Computed values

r2SCAN predicts that tetragonal MoSi2(110) ∥ α-quartz SiO2(0001) (O-terminated) coincidence interface with P on an Si site (minimum-energy site, areal solute density 1/1.59 nm⁻², commensurate 9:7 surface cells, θ = 19°, ε(SiO2) = 4.4%, 4%) (remark: an idealized interface, with no sites tried inside the SiO2; the partner has distorted) has a shortest P–Mo interatomic distance involving the solute of 2.45 Å, a shortest P–Si interatomic distance involving the solute of 2.64 Å, a shortest P–O interatomic distance involving the solute of 3.22 Å, a Bader charge of solute P of -0.79 e and a Voronoi atomic volume of segregated P of 18.3 Å³.